| Crystal | Space group | System | Method | Remark | Result |
|---|---|---|---|---|---|
| amorphous InGaZnO₄ generated with a cooling rate of 270 K/ps | - | O atom (bonded to 2 In and 1 Ga; 3.24 Å from the defect) at an O vacancy (charge +2; the missing O was bonded to 1 In and 2 Ga; nearest metals Ga at 1.6 Å, Ga at 2.1 Å, In at 2.3 Å, In at 3.3 Å and Zn at 3.6 Å) | DFT-r2SCAN | such values missed their lab check; a learned potential made the glass; includes a lasting rearrangement of the glass | NQCC C_Q for ¹⁷O 5.66 MHz; quadrupolar asymmetry parameter ηQ 0.34 |
| amorphous Ta₂N with one Ta atom replaced by Na | - | averaged over the different sites | RPBE on r²SCAN geometries | not checked against measurements; a learned potential made the glass; other atoms move most in some hops; some hops end in hardly any well; only 1 site gave a value; sites were chosen for an easy hop of the host's atom | vacancy exchange barrier with a neighboring Ta vacancy 0.35 eV |
| boron nitride | F4̄3m, no. 216 | fully relaxed (111)[11̄0] shear deformation | RPBE | - | true shear stress τ at γ = 1.4% 4.67 GPa; true shear stress τ at γ = 3.5% 11.6 GPa; true shear stress τ at γ = 7% 22.9 GPa; true shear stress τ at γ = 10.5% 33.6 GPa; true shear stress τ at γ = 14% 43.3 GPa; true shear stress τ at γ = 17.5% 51.9 GPa |
| OH-covered monoclinic HfO₂(1̄11) (2.3 terminal OH nm⁻², 2.3 bridging OH nm⁻²) | - | band of the antisymmetric Hf-O stretch of O bonded to three Hf (mixed with the skeletal bend at Hf bonded to Cl and six O; one mode per cell) at the reacting site after the step O-H* + HfCl4 → O-HfCl3* + HCl, cell area 1.3 nm² | DFT-PBEsol | such values missed their lab check in r2SCAN+rVV10; the product may have lower forms | harmonic frequency 654 1/cm |
| chlorine-terminated Si(001)-2×1 surface | - | reaction SiH4(g) + Cl* → H* + SiH3Cl(g) (exchange with a surface group; the two bonds swap partners) at a surface Si atom, 2.36 nm² surface cell | RPBE//r²SCAN+rVV10 | not checked against measurements; includes a rearrangement after desorption | energy of desorption of the gaseous product -1.03 eV |
| CsCl-type NiAl(110) / 27.6 O atoms nm⁻² / CsCl-type NiAl(110) | - | stack order bottom → top, close-packed rows ∥ | r²SCAN + Landauer transport | this method missed its lab check on sharp joins of pure metals; an idealized interface; tunneling, so only an order of magnitude; it has moments that may be an artifact; a lower structure may exist | specific resistance 169 fΩ m²; mean probability of electron backscattering at the interface 99.4 %; Landauer conductance per unit cross-sectional area 0.005891 ×10¹⁵ S/m² |
| bare ruthenium(0001) | - | reaction Ru(EtCp)(dmpd) → C14H19Ru* + H* (by C-H scission; Ru(EtCp)(dmpd) = (2,4-dimethylpentadienyl)(ethylcyclopentadienyl)ruthenium) at a full inhibitor layer of acetylacetone (enol) (bound by Hacac → C5H7O2* + ½ H2; 2.5 per nm²), less one molecule per cell,, 1.57 nm² surface unit cell, gas-phase pressure of 10 Pa | transition-state theory on r²SCAN+rVV10 | not checked against measurements; with estimated vibrations | activation energy of the reaction from the adsorbed state, from the local Arrhenius slope at 250 °C 0.38 eV; log10(ν / s⁻¹) of the reaction out of the adsorbed state at 250 °C 14.0; common logarithm of the forward reaction rate coefficient (per second, from the adsorbed state) at 250 °C 10.4; log10 of the backward rate constant (s⁻¹) at 250 °C 4.2; log10 of the reaction probability per impingement at T = 250 °C -0.1 |
| methylated a-SiO₂ slab modeling SiOCH, bearing 2.8 Si-CH₃ groups and 1.4 OH groups per nm² | - | reaction O-H* + SiH3(NSi2H6) → O-SiH2(NSi2H6)* + H2, 1.45 nm² supercell | optB88-vdW//r²SCAN+rVV10 | not checked against measurements; one patch of a glass that a learned potential made; the slab may have a lower form | energy of the adsorbed products relative to the separated reactants -1.67 eV; ΔE_rxn (separated reactants → separated products) -1.59 eV; energy required to desorb the gaseous product 0.08 eV |